Simulation summary

crystal  theory  remark  result
cubic PbTiO$_3$(110)/orthorhombic SrTa$_2$O$_6$(100)  r2SCAN+rVV10  -  work of separation 2.36 J/m²; shortest distance across 2.11 Å; interface dipole -1.12 eV
tetragonal Mn$_2$Au(001)/orthorhombic OsSb$_2$(101)  r2SCAN+rVV10  this method failed a lab check: work of separation  work of separation 2.86 J/m²
GaSe on HfNCl  HSE06 with r2SCAN's spin-orbit shift  -  calculated lower sheet's gap 3.373 eV; calculated upper sheet's gap 2.983 eV
cubic Co(100)/cubic CoAl$_2$O$_4$(100) Schottky contact  r2SCAN+rVV10 with HSE06 band edges  this method failed a lab check: a barrier's change between two metals on one substrate  electron barrier 2.92 eV; hole barrier 2.17 eV